{"formula": "Ti2WB2", "case": "(100) film, about 9 Å thick (on the ordered crystal's own axes), with Sc for the outermost Ti", "xc": "optB86b-vdW", "work function Φ [eV]": 3.6}
{"formula": "MnAl2Ge", "case": "(001)-oriented slab, around 8 Å in thickness, indices relative to the ordered structure's axes, outermost Al exchanged for Ga", "xc": "PBEsol+SOC", "work function Φ [eV]": 4.4}
{"formula": "Ca2MgNi2", "sg": "Immm", "case": "(100) surface, 12.4 Å film", "xc": "PBEsol", "work function Φ [eV]": 3.2}
{"formula": "Sc2HfB6 (10-10)", "sg": "#191", "case": "18.8 Å thick film", "xc": "WC", "work function Φ [eV]": 3.4}
{"formula": "Nb4ZnSi (101)", "sg": "#124", "case": "5.9 Å thick film", "xc": "r2SCAN", "work function Φ [eV]": 4.0}
{"formula": "Hf4TaN4 (001)", "sg": "#87", "case": "9.1 Å thick film", "xc": "HSE06", "work function Φ [eV]": 3.0}
{"formula": "Ba3Mg2Zn (110)", "sg": "#123", "case": "11.6 Å thick film", "xc": "HSEsol", "work function Φ [eV]": 2.5}
{"formula": "La4Sc (110)", "sg": "#139", "case": "7.7 Å thick film", "xc": "r²SCAN+SOC", "work function Φ [eV]": 2.8}
{"formula": "TiRu", "case": "(110) film, about 9 Å thick", "xc": "WC", "work function Φ [eV]": 4.6}
{"formula": "Ca2RuZn6", "sg": "P-3m1", "case": "(0001) surface, 17.4 Å film", "xc": "PBEsol", "work function Φ [eV]": 3.9}
{"formula": "RuCu5 (100)", "sg": "#12", "case": "3.8 Å thick film", "xc": "PBEsol", "work function Φ [eV]": 4.9}
{"formula": "Ba3Ag2Sn2", "case": "(001)-oriented slab, with a thickness of about 8 Å, orientation given in the ordered crystal's own axes", "xc": "rMS-RPBEl", "work function Φ [eV]": 2.5}